First-principles data

r²SCAN predicts that CuGeAsSe (101̄1) [R3m] (top layer half a plane of Se, then Ge) has an electron work function of 4.6 eV.
r²SCAN gives FeNi₄S₄ (112) [I4̄2m] (top layer Fe, then 4 S) an electron work function of 4.4 eV.
r²SCAN predicts that the (0001) surface of Nb5Si3 [P63/mcm] (ending in Nb3Si3 over 2 Nb) has an electron work function of 4.5 eV.
r²SCAN predicts that CoFeB (111) [Fmmm] (top layer Co, then B) has an electron work function of 4.4 eV.
r²SCAN predicts that Ag₂CuPt₃ (101̄1) [P3̄m1] (top layer half a plane of Cu, then Pt) has an electron work function of 5.0 eV.
r²SCAN predicts that the (110) surface of Ni8N [Fm-3m] (ending in Ni4N over 4 Ni) has an electron work function of 4.5 eV.
r²SCAN predicts that InNi₂La (001) [Pmma] (top layer In, then La) has an electron work function of 3.6 eV.
r²SCAN gives Y₈GeP₃S₄ (0001) [R3̄m] (top layer 4 Y, then GeP₃) an electron work function of 3.7 eV.